{"formula": "NiAg2In4", "sg": "No. 166", "xc": "MS1", "remark": "doubtful: it includes the strain energy of another functional's geometry", "energy of formation [eV/atom]": -0.02}
{"formula": "Ir3Si", "sg": "I4/mcm", "xc": "r2SCAN meta-GGA", "bulk modulus [GPa]": 326}
{"formula": "Cd7S6Se", "sg": "No. 160", "xc": "PET-OMAD-S+D3(BJ) (machine-learned potential)", "volume [Å³/atom]": 24.5}
{"formula": "Au2Sn3In", "sg": "No. 187", "xc": "HSE06 hybrid DFT", "remark": "doubtful: it relaxed to a cell whose proportions differ from the given one's by over 8%", "computed band gap [eV]": 0.00}
{"formula": "Mg5SSe4", "sg": "No. 71", "case": "+3.6% uniaxial strain along [010], other dimensions held", "xc": "r2SCAN meta-GGA", "energy relative to the unstrained cell [meV/atom]": 8.913, "uniaxial stress, positive in tension [GPa]": 3.779}
{"formula": "Ti2O (dititanium monoxide)", "sg": "No. 63", "xc": "HSE06 hybrid DFT", "remark": "doubtful: it includes the strain energy of another functional's geometry", "energy of formation [eV/atom]": -1.85}
{"formula": "LaIrH6", "sg": "No. 166", "xc": "r2SCAN meta-GGA", "lowest optical phonon at the zone centre (negative if imaginary) [cm⁻¹]": 69.16, "mean electronic relative permittivity": 6.154, "long-wavelength refractive index (mean over directions)": 2.481, "birefringence (extraordinary less ordinary index)": 0.030}
{"formula": "CuRh3", "sg": "No. 123", "xc": "HSE06 hybrid DFT", "density of states within about 0.2 eV of the Fermi level [states/eV per atom]": 0.709, "mean Fermi velocity [10⁵ m/s]": 5.039}
{"formula": "LuCd2", "sg": "P6/mmm", "xc": "r2SCAN meta-GGA", "resistivity times mean free path, ρλ (in the basal plane) [10⁻¹⁶ Ω m²]": 12.93, "resistivity times mean free path, ρλ (along c) [10⁻¹⁶ Ω m²]": 7.453}
{"formula": "BaZnIn3", "sg": "No. 107", "xc": "HSE06 hybrid DFT", "density of states within about 0.2 eV of the Fermi level [states/eV per atom]": 0.287}
{"formula": "MgSc2O4", "sg": "Cmce", "xc": "SevenNet-0 (machine-learned potential)", "energy of formation [eV/atom]": -3.13}
{"formula": "In3GaSb4", "sg": "No. 115", "xc": "PET-OMat-S (machine-learned potential)", "remark": "without LO-TO splitting", "top optical phonon [cm-1]": 190}
{"formula": "Hg2Pb2AsP2Sb", "sg": "No. 5", "xc": "DFT (PBEsol)", "density of states within about 0.2 eV of the Fermi level [states/eV per atom]": 0.140, "shear modulus (Hill average) [GPa]": 16.89, "Young's modulus (Hill average) [GPa]": 45.53, "Poisson's ratio (Hill average)": 0.348, "longitudinal speed of sound in a polycrystal [km/s]": 3.089, "transverse speed of sound in a polycrystal [km/s]": 1.492}
{"formula": "Ag2HfP2", "sg": "No. 164", "xc": "PET-MAD-S 1.6 (machine-learned potential)", "elastic constant C44 [GPa]": 57.60, "Poisson's ratio (Hill average)": 0.337, "longitudinal speed of sound in a polycrystal [km/s]": 4.437, "transverse speed of sound in a polycrystal [km/s]": 2.198, "elastic Debye temperature [K]": 278.6}
{"formula": "Li2ZnI4 (lithium tetraiodozincate)", "sg": "No. 65", "xc": "r2SCAN+D3(BJ)", "hole mass (harmonic mean over directions) [m_e]": 0.708}
{"formula": "Fe3PbSb2", "sg": "No. 187", "xc": "HSE06 hybrid DFT", "energy of formation [eV/atom]": 0.10}